First-principles data

| compound | space group | functional | result |
|---|---|---|---|
| Ba6MgPd | Amm2, #38 | r2SCAN meta-GGA | elastic constant (C11) 24.3 GPa; elastic constant (C12) 6.7 GPa; elastic constant (C13) 5.0 GPa; elastic constant (C22) 22.4 GPa; elastic constant (C23) 3.2 GPa; elastic constant (C33) 18.7 GPa |
| LaNi4Sn12 | Im-3, #204 | r2SCAN meta-GGA | nearest neighbours (Ni–Sn) 2.55 Å; nearest neighbours (La–Sn) 3.47 Å |
| Rb3Ce2NpS6 | C2/m | r2SCAN+rVV10 | formation energy -2.06 eV per atom |
| BiSb5Sn4 | I4/mmm, #139 | r2SCAN+rVV10 | nearest neighbours (Sn–Sb) 3.02 Å; nearest neighbours (Bi–Sb) 3.08 Å |
| Au2PtSn4 | C2/m, #12 | r2SCAN meta-GGA | bulk modulus 87 GPa |
| Ag2La2Sr | Cmcm, #63 | r2SCAN meta-GGA | mean Bader basin volume (Sr) 22.1 Å³; mean Bader basin volume (La) 31.2 Å³; mean Bader basin volume (Ag) 34.3 Å³ |
| MnSSeZn | R3m, #160 | r2SCAN shifted to the HSE06 gap | refractive index at 589 nm (across c) 2.54; refractive index at 589 nm (along c) 2.49 |
| Cl3FK2Ni | Immm, #71 | r2SCAN+U | nearest neighbours (Ni–F) 2.04 Å; nearest neighbours (Ni–Cl) 2.44 Å; nearest neighbours (K–Cl) 3.06 Å |